Computed values

| compound | system | method | remark | E_a from the adsorbed state [eV] | E_TS relative to separated reactants [eV] | E_b,rev referenced to the adsorbed products [eV] |
|---|---|---|---|---|---|---|
| amorphous SiO2 surface bearing 4.1 OH groups per nm² | reaction O-Si(SiCl3)Cl2* + H2O → O-Si(SiCl3)Cl(OH)* + HCl (co-reactant's ligand exchange; following O-H* + Si2Cl6 → O-Si(SiCl3)Cl2* + HCl; the grafted Si is bonded to one O of the surface; SiCl3 = trichlorosilyl), 1.45 nm² cell | r²SCAN+rVV10 | this method missed its lab check on barriers; a higher saddle may lie on the way; one patch of a glass that a learned potential made | 0.56 | 0.01 | 0.57 |